DFT results

Within SCAN, half-Heusler HfPtGe (at 5 gigapascals) is found to have a theoretical energy gap of 1.47 eV. HfTiSi2O8 (I-4m2) was studied in HSE06+BSE, where its E<sub>b</sub> (lowest direct exciton) equals 0.645 eV, its E<sub>X</sub> (lowest bright state) equals 3.872 eV and its real part of the complex refractive index at 589 nm with excitonic effects equals 2.192.